At the DFT (PBEsol) level, PdRb$_2$F$_2$Cl$_2$ [Cmmm, No. 65] (remark: doubtful) shows a calculated widest gap near the Fermi level of 1.862 eV.